Calculated properties

| Crystal | Symmetry | Case | Theory | Remark | Result |
|---|---|---|---|---|---|
| Si (elemental silicon) | - | substitutional Rh atom, best-case growth conditions for incorporation, μ_Rh = -1.72 eV and μ_Si = 0 eV with the elemental standard states as zero | r²SCAN with HSE06 band edges | the defect may not keep this charge in a larger cell; not checked against measurements | E_form at the VBM (q = -2) 5.09 eV |
| ordered Ge0.25Si0.75 | P-4m2, No. 115 | Nb atom occupying a Si lattice site, ordered alloy, host site 2g (neighbors: 2 × Si, 2 × Ge, ⟨d⟩ = 2.38 Å), growth limit of lowest defect formation energy, μ − μ(element) = -1.6 eV for Nb and 0 eV for Si | r²SCAN with HSE06 band edges | not checked against measurements | E_form at the VBM (q = +1) 4.15 eV; E_form at the VBM (q = 0) 4.55 eV; E_form at the VBM (q = -1) 5.12 eV; defect formation energy E^f for a mid-gap Fermi level 4.55 eV |
| β-trisilicon tetranitride | - | Ir atom occupying a Si lattice site, best-case growth conditions for incorporation, μ_Ir = -0.06 eV and μ_Si = -1.6 eV with the elemental standard states as zero | r²SCAN with HSE06 band edges | not checked against measurements | E_form at the VBM (q = +2) 4.50 eV; E_form at the VBM (q = +1) 4.60 eV; E_form at the VBM (q = 0) 6.40 eV; E_form at the VBM (q = -1) 9.32 eV; E_form at the VBM (q = -2) 13.39 eV; defect formation energy E^f for a mid-gap Fermi level 6.40 eV |
| 4H-carborundum | - | Y atom occupying a C lattice site, 2a site, 4-fold coordinated by Si, average neighbour distance 1.89 Å, with elemental reservoirs | HSE06 hybrid DFT | a hybrid suits this metal reservoir poorly; not checked against measurements | E_form at the VBM (q = -1) 13.22 eV |
| baddeleyite (zirconium(IV) oxide) | - | Mn interstitial defect, at the chemical-potential limit giving the lowest formation energy, Δμ(Mn) = 0 eV (elemental reference) | r²SCAN with HSE06 band edges | a lower state may be missing; the defect may not keep this charge in a larger cell; not checked against measurements | E_form at the VBM (q = -3) 18.50 eV |
| ZnInGaO4 (IGZO) | R3m, No. 160 | Cr atom occupying a Ga lattice site, best-case growth conditions for incorporation, μ_Cr = -1.77 eV and μ_Ga = -0.8 eV with the elemental standard states as zero | r²SCAN with HSE06 band edges | not checked against measurements | E_form at the VBM (q = +2) -1.62 eV; E_form at the VBM (q = +1) -0.85 eV; E_form at the VBM (q = 0) 1.11 eV; defect formation energy E^f for a mid-gap Fermi level 0.66 eV |
| zinc-blende ZnSe | F-43m | Cl on Se's site, in the growth that favours it most, with chemical potentials relative to the elements of -2.07 eV for Cl and -1.7 eV for Se | r²SCAN with HSE06 band edges + a hydrogenic model with r²SCAN's band mass | not checked against measurements | E_form at the VBM (q = 0) 1.44 eV |
| YAG (Y3Al5O12) | Ia-3d | Hf on Y's site, in the growth that favours it most, with chemical potentials relative to the elements of -0.85 eV for Hf and -2.16 eV for Y | r²SCAN with HSE06 band edges | not checked against measurements | E_form at the VBM (q = +1) -4.15 eV; E_form at the VBM (q = -1) 7.67 eV; defect formation energy E^f for a mid-gap Fermi level -1.03 eV |
| AlSb (aluminium antimonide) | - | B interstitial defect, at the chemical-potential limit giving the lowest formation energy, Δμ(B) = 0 eV (elemental reference) | r²SCAN+rVV10 with HSE06 band edges | a lower state may be missing; not checked against measurements | E_form at the VBM (q = 0) 4.22 eV; E_form at the VBM (q = -1) 5.23 eV; defect formation energy E^f for a mid-gap Fermi level 4.22 eV |
| YAl3N4 | Cm, No. 8 | Ru interstitial defect, alloy with ordered site occupancies, growth conditions best suited to forming the defect, μ_Ru − μ_Ru(elemental) = 0 eV | r²SCAN with HSE06 band edges | a lower state may be missing; not converged with the cell's size; not checked against measurements | E_form at the VBM (q = -3) 14.35 eV |
| Ge (germanium) | - | substitutional O atom, best-case growth conditions for incorporation, μ_O = -2.73 eV and μ_Ge = 0 eV with the elemental standard states as zero | r²SCAN with HSE06 band edges | an unsure finite-size correction; the defect may not keep this charge in a larger cell; not checked against measurements | E_form at the VBM (q = -3) 5.19 eV; E_form at the VBM (q = -4) 6.41 eV |
| InP (indium monophosphide) | - | As interstitial defect, at the chemical-potential limit giving the lowest formation energy, Δμ(As) = -0.02 eV (elemental reference) | r²SCAN+rVV10 with HSE06 band edges | a lower state may be missing; an unsure finite-size correction; not checked against measurements | E_form at the VBM (q = +3) 1.91 eV |